Computed values

| compound | symmetry | case | functional | remark | result |
|---|---|---|---|---|---|
| ZrSn2Se6 | P-3m1 | Sb incorporated on the Se sublattice (Sb_Se) (site 3 of 3), 1 of 24 replaced | r2SCAN+D3(BJ) | doubtful: the moment doesn't fit the electron count, so bands are partly filled on this k-mesh | net spin magnetic moment per cell 0.778 Bohr magnetons; maximum atom-resolved spin moment 0.200 Bohr magnetons |
| Ti4CrC2N3 | R3m | S substituting for N (site 1 of 3), 1 in 12 | HSE06 | doubtful | net spin magnetic moment per cell 9.09 Bohr magnetons |
| Li3PS4 | Pmn21 | N substituting for S (site 2 of 3), 1 in 16 | PBEsol | - | net spin magnetic moment per cell 1 Bohr magnetons; maximum atom-resolved spin moment 0.228 Bohr magnetons |
| ZrFe | Pm-3m | neutral H interstitial (H_i), 32-site supercell | PBEsol | doubtful | net spin magnetic moment per cell 0.469 Bohr magnetons |
| pyrite-type platinum dinitride | - | Ru incorporated on the Pt sublattice (Ru_Pt), 1 of 8 replaced | TASK | doubtful: the moment doesn't fit the electron count, so bands are partly filled on this k-mesh | net spin magnetic moment per cell 1.309 Bohr magnetons; maximum atom-resolved spin moment 0.835 Bohr magnetons |
| MgAl2O4 | Cmcm | Pt substituting for Al, 1 in 12 | PBEsol | - | net spin magnetic moment per cell 1 Bohr magnetons; maximum atom-resolved spin moment 0.536 Bohr magnetons |
| CsKNiC4N4 | C2/c | neutral N monovacancy (V_N) (site 1 of 2), 44-site supercell | TM | - | net spin magnetic moment per cell 1 Bohr magnetons; maximum atom-resolved spin moment 0.284 Bohr magnetons |
| zinc aluminate spinel | - | Se incorporated on the Al sublattice (Se_Al), 1 of 16 replaced | MN15-L | - | net spin magnetic moment per cell 1 Bohr magnetons; maximum atom-resolved spin moment 0.509 Bohr magnetons |